{"formula": "Fe4InGaN2", "sg": "P-6m2", "xc": "MACE-MPA-0 (machine-learned potential)", "shear modulus (Hill average) [GPa]": 56.90, "Young's modulus (Hill average) [GPa]": 144.6, "elastic constant C11 [GPa]": 182.7, "elastic constant C12 [GPa]": 88.39, "elastic constant C13 [GPa]": 56.31, "elastic constant C33 [GPa]": 179.7}
{"formula": "WMn4Al", "sg": "F-43m", "xc": "HSE03", "remark": "doubtful", "shear modulus (Hill average) [GPa]": 61.26, "Young's modulus (Hill average) [GPa]": 150.4, "elastic constant C11 [GPa]": 165.9, "elastic constant C12 [GPa]": 54.84, "elastic constant C44 [GPa]": 65.42, "largest spin moment on one atom [μB]": 3.966}
{"formula": "argyrodite Li6PO5Br", "xc": "MACE-MPA-0 (machine-learned potential)", "shear modulus (Hill average) [GPa]": 33.56, "Young's modulus (Hill average) [GPa]": 85.77, "elastic constant C11 [GPa]": 108.2, "elastic constant C12 [GPa]": 42.40, "elastic constant C44 [GPa]": 34.02, "Poisson's ratio (Hill average)": 0.278}
{"formula": "MgZn2HgSe4", "sg": "I-4", "xc": "PET-MAD-S 1.6+D3(BJ) (machine-learned potential)", "shear modulus (Hill average) [GPa]": 21.34, "Young's modulus (Hill average) [GPa]": 56.74, "elastic constant C11 [GPa]": 73.92, "elastic constant C12 [GPa]": 47.02, "elastic constant C13 [GPa]": 46.78, "elastic constant C33 [GPa]": 69.63}
{"formula": "BaCa2AlO4F", "sg": "I4/mcm", "xc": "SevenNet-0 (machine-learned potential)", "shear modulus (Hill average) [GPa]": 56.63, "Young's modulus (Hill average) [GPa]": 141.7, "elastic constant C11 [GPa]": 165.9, "elastic constant C12 [GPa]": 56.01, "elastic constant C13 [GPa]": 51.21, "elastic constant C33 [GPa]": 209.3}
{"formula": "Ba2CdAs2", "sg": "Ibam", "xc": "PET-OMAD-S (machine-learned potential)", "shear modulus (Hill average) [GPa]": 15.02, "Young's modulus (Hill average) [GPa]": 39.88, "Poisson's ratio (Hill average)": 0.327, "longitudinal speed of sound in a polycrystal [km/s]": 3.229, "transverse speed of sound in a polycrystal [km/s]": 1.636, "elastic Debye temperature [K]": 172.4}
{"formula": "cobalt disilicide (CoSi2)", "sg": "C2/m", "experimental value": "CoSi2 (Fm-3m): Young's modulus = 160 GPa, Debye temperature = 510 K", "xc": "PET-OMat-S (machine-learned potential)", "shear modulus (Hill average) [GPa]": 77.90, "Young's modulus (Hill average) [GPa]": 199.3, "Poisson's ratio (Hill average)": 0.279, "longitudinal speed of sound in a polycrystal [km/s]": 7.117, "transverse speed of sound in a polycrystal [km/s]": 3.940, "elastic Debye temperature [K]": 560.2}
{"formula": "Ag2AlGaO4", "sg": "R-3m", "xc": "GGA-PBEsol", "shear modulus (Hill average) [GPa]": 56.02, "Young's modulus (Hill average) [GPa]": 150.8, "elastic constant C11 [GPa]": 270.7, "elastic constant C12 [GPa]": 88.90, "elastic constant C13 [GPa]": 80.04}
{"formula": "Hf3NiRh2", "sg": "P4/mmm", "xc": "MACE-MPA-0 (machine-learned potential)", "shear modulus (Hill average) [GPa]": 37.28, "Young's modulus (Hill average) [GPa]": 103.6, "elastic constant C11 [GPa]": 191.9, "elastic constant C12 [GPa]": 140.3, "elastic constant C13 [GPa]": 137.6, "elastic constant C33 [GPa]": 191.8}
{"formula": "CdSc2O4", "sg": "Fd-3m", "case": "P = 4 GPa", "xc": "r²SCAN", "shear modulus (Hill average) [GPa]": 56.55, "Young's modulus (Hill average) [GPa]": 153.0, "elastic constant C11 [GPa]": 219.7, "elastic constant C12 [GPa]": 149.3, "elastic constant C44 [GPa]": 77.74}
{"formula": "ZnHfNbC", "sg": "P2/m", "xc": "MACE-MPA-0 (machine-learned potential)", "shear modulus (Hill average) [GPa]": 63.85, "Young's modulus (Hill average) [GPa]": 163.5, "Poisson's ratio (Hill average)": 0.281, "longitudinal speed of sound in a polycrystal [km/s]": 4.745, "transverse speed of sound in a polycrystal [km/s]": 2.621, "elastic Debye temperature [K]": 348.1}
{"formula": "Sc4RhCo2Cd", "sg": "R-3m", "xc": "PET-OMat-S (machine-learned potential)", "shear modulus (Hill average) [GPa]": 37.27, "Young's modulus (Hill average) [GPa]": 99.42, "elastic constant C11 [GPa]": 147.2, "elastic constant C12 [GPa]": 82.47, "elastic constant C13 [GPa]": 73.03, "elastic constant C33 [GPa]": 145.6}
{"formula": "SrScF5", "sg": "Immm", "xc": "PET-MAD-S 1.6 (machine-learned potential)", "shear modulus (Hill average) [GPa]": 22.42, "Young's modulus (Hill average) [GPa]": 60.76, "Poisson's ratio (Hill average)": 0.355, "longitudinal speed of sound in a polycrystal [km/s]": 5.671, "transverse speed of sound in a polycrystal [km/s]": 2.687, "elastic Debye temperature [K]": 347.4}
{"formula": "Fe4CoPd3B4", "sg": "Amm2", "xc": "PET-OMat-S (machine-learned potential)", "shear modulus (Hill average) [GPa]": 55.56, "Young's modulus (Hill average) [GPa]": 152.6, "Poisson's ratio (Hill average)": 0.374, "longitudinal speed of sound in a polycrystal [km/s]": 5.640, "transverse speed of sound in a polycrystal [km/s]": 2.533, "elastic Debye temperature [K]": 390.9}
{"formula": "AlGeSb", "sg": "P-3m1", "xc": "PET-MAD-S 1.6 (machine-learned potential)", "shear modulus (Hill average) [GPa]": 27.76, "Young's modulus (Hill average) [GPa]": 71.02, "elastic constant C11 [GPa]": 92.83, "elastic constant C12 [GPa]": 34.84, "elastic constant C13 [GPa]": 29.69, "elastic constant C33 [GPa]": 109.1}
{"formula": "Fe3Ir2Pt4Ni3", "sg": "P2/m", "xc": "PET-OMat-S (machine-learned potential)", "shear modulus (Hill average) [GPa]": 100.3, "Young's modulus (Hill average) [GPa]": 235.0, "Poisson's ratio (Hill average)": 0.171, "longitudinal speed of sound in a polycrystal [km/s]": 4.038, "transverse speed of sound in a polycrystal [km/s]": 2.543, "elastic Debye temperature [K]": 350.4}
{"formula": "IrNiCu2", "sg": "C2/m", "xc": "PET-OMat-S (machine-learned potential)", "shear modulus (Hill average) [GPa]": 76.73, "Young's modulus (Hill average) [GPa]": 203.5, "Poisson's ratio (Hill average)": 0.326, "longitudinal speed of sound in a polycrystal [km/s]": 4.837, "transverse speed of sound in a polycrystal [km/s]": 2.456, "elastic Debye temperature [K]": 354.7}
{"formula": "La2GeBr2", "sg": "P-3m1", "xc": "r²SCAN+D3(BJ)", "shear modulus (Hill average) [GPa]": 18.74, "Young's modulus (Hill average) [GPa]": 45.75, "elastic constant C11 [GPa]": 71.03, "elastic constant C12 [GPa]": 24.59, "elastic constant C13 [GPa]": 15.65}
{"formula": "rock salt germanium selenide", "case": "P = 2 GPa", "xc": "r²SCAN+rVV10", "shear modulus (Hill average) [GPa]": 53.73, "Young's modulus (Hill average) [GPa]": 129.5, "elastic constant C11 [GPa]": 205.8, "elastic constant C12 [GPa]": 7.05, "elastic constant C44 [GPa]": 34.68, "Poisson's ratio (Hill average)": 0.205}
{"formula": "Cs2NaBi", "sg": "P63/mmc", "xc": "PET-MAD-S 1.6 (machine-learned potential)", "shear modulus (Hill average) [GPa]": 8.98, "Young's modulus (Hill average) [GPa]": 20.86, "elastic constant C11 [GPa]": 26.55, "elastic constant C12 [GPa]": 4.22, "elastic constant C13 [GPa]": 4.55, "elastic constant C33 [GPa]": 15.32}
{"formula": "CaSnTe2", "sg": "P4/mmm", "xc": "PET-MAD-S 1.6 (machine-learned potential)", "shear modulus (Hill average) [GPa]": 24.59, "Young's modulus (Hill average) [GPa]": 61.59, "elastic constant C11 [GPa]": 73.35, "elastic constant C12 [GPa]": 39.48, "elastic constant C13 [GPa]": 11.29, "elastic constant C33 [GPa]": 102.8}
{"formula": "Ta4Fe3", "sg": "P6/mmm", "xc": "MACE-MPA-0 (machine-learned potential)", "shear modulus (Hill average) [GPa]": 80.60, "Young's modulus (Hill average) [GPa]": 213.8, "elastic constant C11 [GPa]": 326.8, "elastic constant C12 [GPa]": 165.1, "elastic constant C13 [GPa]": 131.4, "elastic constant C33 [GPa]": 336.5}
{"formula": "MnRhCoAl", "sg": "P-43m", "xc": "MACE-MPA-0 (machine-learned potential)", "shear modulus (Hill average) [GPa]": 90.74, "Young's modulus (Hill average) [GPa]": 234.1, "highest zone-centre vibration of the computed cell [cm⁻¹]": 348.9, "energy relative to the F-43m order [meV/atom]": 31.41, "Poisson's ratio (Hill average)": 0.290, "longitudinal speed of sound in a polycrystal [km/s]": 6.255}
{"formula": "YTi2BiO6", "sg": "I4mm", "xc": "PET-OMat-S (machine-learned potential)", "shear modulus (Hill average) [GPa]": 12.78, "Young's modulus (Hill average) [GPa]": 36.57, "elastic constant C11 [GPa]": 127.9, "elastic constant C12 [GPa]": 60.81, "elastic constant C13 [GPa]": 80.05, "elastic constant C33 [GPa]": 99.74}
{"formula": "FeCo3Ni2", "sg": "Cmmm", "xc": "EAM (force field)", "shear modulus (Hill average) [GPa]": 62.52, "Young's modulus (Hill average) [GPa]": 166.9, "Poisson's ratio (Hill average)": 0.334, "longitudinal speed of sound in a polycrystal [km/s]": 5.374, "transverse speed of sound in a polycrystal [km/s]": 2.680, "elastic Debye temperature [K]": 401.0}
{"formula": "Cu2SiSe3", "sg": "Cm", "case": "Cm-type order, 50% pairs of dissimilar atoms", "xc": "PET-OMAD-S (machine-learned potential)", "shear modulus (Hill average) [GPa]": 18.59, "Young's modulus (Hill average) [GPa]": 51.12, "highest zone-centre vibration of the computed cell [cm⁻¹]": 417.1, "energy relative to the Imm2 order [meV/atom]": 87.11, "Poisson's ratio (Hill average)": 0.375, "longitudinal speed of sound in a polycrystal [km/s]": 4.192}
{"formula": "BaSiBr6", "sg": "Fm-3m", "xc": "PET-MAD-S 1.6 (machine-learned potential)", "shear modulus (Hill average) [GPa]": 6.53, "Young's modulus (Hill average) [GPa]": 17.80, "elastic constant C11 [GPa]": 52.31, "elastic constant C12 [GPa]": 6.50, "elastic constant C44 [GPa]": 1.78, "Poisson's ratio (Hill average)": 0.364}
{"formula": "RhCo5", "sg": "P-62m", "xc": "MACE-MPA-0 (machine-learned potential)", "shear modulus (Hill average) [GPa]": 91.16, "Young's modulus (Hill average) [GPa]": 237.7, "elastic constant C11 [GPa]": 335.5, "elastic constant C12 [GPa]": 149.4, "elastic constant C13 [GPa]": 116.5, "elastic constant C33 [GPa]": 380.9}
{"formula": "PdCo2Pt5Ni2", "sg": "P2/m", "xc": "SevenNet-0 (machine-learned potential)", "shear modulus (Hill average) [GPa]": 67.25, "Young's modulus (Hill average) [GPa]": 182.6, "Poisson's ratio (Hill average)": 0.358, "longitudinal speed of sound in a polycrystal [km/s]": 4.393, "transverse speed of sound in a polycrystal [km/s]": 2.067, "elastic Debye temperature [K]": 288.1}
{"formula": "Mg2Cd2ZnS5", "sg": "R3m", "xc": "MACE-MPA-0 (machine-learned potential)", "shear modulus (Hill average) [GPa]": 25.17, "Young's modulus (Hill average) [GPa]": 67.61, "elastic constant C11 [GPa]": 105.6, "elastic constant C12 [GPa]": 63.10, "elastic constant C13 [GPa]": 46.41, "elastic constant C33 [GPa]": 123.7}
{"formula": "Cu2CdSnSTe3", "sg": "Cm", "xc": "MACE-MPA-0 (machine-learned potential)", "shear modulus (Hill average) [GPa]": 15.55, "Young's modulus (Hill average) [GPa]": 41.70, "Poisson's ratio (Hill average)": 0.341, "longitudinal speed of sound in a polycrystal [km/s]": 3.390, "transverse speed of sound in a polycrystal [km/s]": 1.665, "elastic Debye temperature [K]": 182.0}
{"formula": "Al3PAs2", "sg": "I-4m2", "xc": "GFN1-xTB (tight binding)", "shear modulus (Hill average) [GPa]": 31.25, "Young's modulus (Hill average) [GPa]": 81.35, "elastic constant C11 [GPa]": 118.0, "elastic constant C12 [GPa]": 32.18, "elastic constant C13 [GPa]": 54.66, "elastic constant C33 [GPa]": 95.29}